First-principles data

Formula	System	Method	Remark	Result
freestanding (100)-oriented monoclinic HfO2 (P21/c) thin film with a thickness of 6 cation layers	at +1.5% biaxial strain, bare	r²SCAN+rVV10	this method missed its lab check	cation interlayer relaxation Δd_1,2 vs. bulk (counted from the surface inward, top and bottom averaged) -2.5 %; cation interlayer relaxation Δd_2,3 vs. bulk (counted from the surface inward, top and bottom averaged) 0.1 %; cation interlayer relaxation Δd_3,4 vs. bulk (counted from the surface inward, top and bottom averaged) -0.3 %
the reaction HCl* + O* → OH* + Cl* on Co/Si-terminated CoSi(100)	-	RPBE//rev-vdW-DF2	no saddle, as the path falls straight to the products	energy barrier of the proposed pathway from the isolated adsorbed reactants 0.07 eV